{"formula": "the gas-phase dissociative ionization e⁻ + TaCl4(OAc) → TaCl3(OAc)⁺ + Cl + 2 e⁻", "xc": "r²SCAN-D4//ωB97X-D3(BJ)", "remark": "not checked against measurements", "thermodynamic threshold (T = 0 K) [eV]": 10.58}
{"formula": "gas-phase dissociative ionization e⁻ + PH2(OiPr) → PH(OiPr) + H⁺ + 2 e⁻", "xc": "B2GP-PLYP-D3(BJ)//ωB97X-D3(BJ)", "remark": "not checked against measurements", "thermodynamic threshold (T = 0 K) [eV]": 16.74}
{"formula": "the gas-phase dissociative electron attachment e⁻ + GeCl2(NH2)2 → GeCl(NH2)2⁻ + Cl", "xc": "B2GP-PLYP-D3(BJ)//ωB97X-D3(BJ)", "remark": "not checked against measurements", "thermodynamic threshold (T = 0 K) [eV]": 1.69}
{"formula": "gas-phase dissociative electron attachment e⁻ + Au(CNMe) → Au⁻ + CNMe", "case": "CNMe: methyl isocyanide", "xc": "ωB97M-V//ωB97X-D3(BJ)", "remark": "not checked against measurements", "thermodynamic threshold (T = 0 K) [eV]": -1.03}